We ran vdW-DF2 on an indium substitutional on polonium (InPo) in Rb2PoBr6 in Fm-3m, no. 225 (1 in 4) (remark: doubtful: it includes the strain energy of another functional's geometry) and found that its substitution energy E_sub is -0.20 eV. When an indium substitutional on zirconium (InZr) in rock-salt zirconium(III) nitride (1 in 16) is calculated with r²SCAN, the substitution energy E_sub is 5.02 eV. When a bismuth substitutional on tin (BiSn) in SnIn2TeO8 in Cmmm, no. 65 (1 in 4) is calculated with r²SCAN, the substitution energy E_sub is 2.86 eV. We ran r²SCAN on Hg substituting for In in AuAg2In in P4/mmm (1 in 8) and found that its substitution energy E_sub is 0.33 eV. When a copper substitutional on tantalum (CuTa) in A15 AuTa3 (1 in 24) is calculated with HSE06, the substitution energy E_sub is 0.51 eV. When Si substituting for Al (next to 8 Al and 4 Ti) in TiMoAl6 in P4/mmm (1 in 24) is calculated with SCAN (remark: doubtful: it includes the strain energy of another functional's geometry), the substitution energy E_sub is 0.05 eV. We ran PBEsol on a tungsten substitutional on zirconium (WZr) in Zn3NiZr2 in P63/mmc, no. 194 (1 in 12) and found that its substitution energy E_sub is 1.48 eV. We ran PBEsol on a manganese substitutional on iron (MnFe) in GaCo2Fe in Fm-3m, no. 225 (1 in 8) and found that its substitution energy E_sub is -0.04 eV. We ran PBEsol on a bismuth substitutional on lead (BiPb) (site 2 of 7) in Pb7S3Se3Te in P1, no. 1 (1 in 14) and found that its substitution energy E_sub is 0.77 eV. When a platinum substitutional on rhodium (PtRh) (4-fold site) in Al4CuRh3La2 in P-4m2, no. 115 (1 in 12) is calculated with r²SCAN, the substitution energy E_sub is -0.64 eV. When a cadmium substitutional on indium (CdIn) (site 5 of 5) in GaIn7Te8 in C2, no. 5 (1 in 14) is calculated with PBEsol, the substitution energy E_sub is 0.02 eV. When a rubidium substitutional on barium (RbBa) in In2Ag2MgBa in C2/m, no. 12 (1 in 4) is calculated with SOGGA (remark: doubtful: it includes the strain energy of another functional's geometry), the substitution energy E_sub is 1.32 eV.